Within ωB97M-V/SMD//B3LYP-D4, the second intermediate in the aqueous cleavage of the Si-O bond of SiF3-OPO(OH)2 (a cluster model of phosphosilicate glass) by water (3 further explicit waters, in pure water, associative path; at this point: adduct) is found to have a Wiberg bond index of the Si–O bond to the leaving group of 0.51, an IAO charge on the central Si atom of 2.03 e and a charge of the departing O atom in the intrinsic atomic orbital basis of -0.99 e.
the transition state in the aqueous cleavage of the Si-O bond of Si(CH3)3-OSi(OH)3 (a cluster model of a silylated oxide or low-k film) by water (3 further explicit waters, in pure water, direct path with no adduct; at this point: Si-O forms, Si-O breaks and 3 H transfers) was studied in ωB97M-V/SMD//B3LYP-D4, where its Wiberg bond index of the Si–O bond to the leaving group equals 0.43, its IAO charge on the central Si atom equals 1.52 e, its charge of the departing O atom in the intrinsic atomic orbital basis equals -0.81 e and its Wiberg bond index of the forming Si–O bond equals 0.16.
the second intermediate in the aqueous cleavage of the Si-O bond of SiF3-OB(OH)2 (a cluster model of borosilicate glass) by HF (3 further explicit waters, etchant at 1 mol/L, associative path; at this point: adduct) was studied in ωB97M-V/SMD//B3LYP-D4, where its Wiberg bond index of the Si–O bond to the leaving group equals 0.57, its IAO charge on the central Si atom equals 1.99 e and its charge of the departing O atom in the intrinsic atomic orbital basis equals -0.86 e.
the third saddle point along the reaction coordinate for Si–O cleavage by H2F3⁻ in water (SiO2 modeled as a Si(OH)2F-OSi(OH)3 cluster) (3 further explicit waters, etchant at 1 mol/L, associative path; at this point: Si-O breaks) was studied in ωB97M-V/SMD//B3LYP-D4, where its Wiberg bond index of the Si–O bond to the leaving group equals 0.24, its IAO charge on the central Si atom equals 2.00 e and its charge of the departing O atom in the intrinsic atomic orbital basis equals -0.88 e.
the third intermediate in the aqueous cleavage of the Si-O bond of SiF3-OSi(OH)3 (a cluster model of SiO2) by HF (3 further explicit waters, etchant at 1 mol/L, associative path; at this point: adduct) was studied in ωB97M-V/SMD//B3LYP-D4, where its Wiberg bond index of the Si–O bond to the leaving group equals 0.39, its IAO charge on the central Si atom equals 2.01 e and its charge of the departing O atom in the intrinsic atomic orbital basis equals -0.85 e.
Within ωB97M-V/SMD//B3LYP-D4, the third intermediate in the aqueous cleavage of the Si-O bond of Si(OSiH3)2F-OSiH3 (a cluster model of SiO2) by water (helped by H3PO4) (3 further explicit waters, etchant at 1 mol/L, associative path; at this point: adduct) is found to have a Wiberg bond index of the Si–O bond to the leaving group of 0.37, an IAO charge on the central Si atom of 1.93 e and a charge of the departing O atom in the intrinsic atomic orbital basis of -0.85 e.
Within ωB97M-V/SMD//B3LYP-D4, the first intermediate in the aqueous cleavage of the Si-O bond of SiH(OH)2-OSiH3 (a cluster model of hydrogen silsesquioxane) by HF (3 further explicit waters, etchant at 1 mol/L, associative path; at this point: adduct) is found to have a Wiberg bond index of the Si–O bond to the leaving group of 0.50, an IAO charge on the central Si atom of 1.68 e, a charge of the departing O atom in the intrinsic atomic orbital basis of -0.99 e and a WBI of the newly formed Si–F bond of 0.47.
the fourth intermediate in the aqueous cleavage of the Si-O bond of SiF3-OB(OH)3⁻ (a cluster model of borosilicate glass) by water (helped by H3PO4) (3 further explicit waters, etchant at 1 mol/L, associative path; at this point: adduct) was studied in ωB97M-V/SMD//B3LYP-D4, where its Wiberg bond index of the Si–O bond to the leaving group equals 0.42, its IAO charge on the central Si atom equals 1.96 e and its charge of the departing O atom in the intrinsic atomic orbital basis equals -0.74 e.